DFT-r2SCAN predicts that ordered Ba₀.₂Ca₀.₈Te₀.₆Se₀.₄ (Cm) (+2.4% biaxial strain in the (010) plane, other dimensions held) (remark: doubtful) has an electron band mass of 0.41 mₑ.